Computed values

* intermetallic V2AuGa (P4/mmm): r2SCAN meta-GGA sizes of spin moments (with spin-orbit coupling, V) 1.69 μB
* potassium gold uranium selenide KAuUSe3 (Cmcm): r²SCAN+rVV10 sizes of spin moments (with spin-orbit coupling, U) 1.89 μB, net spin moment (with spin-orbit coupling) 1.91 μB per formula unit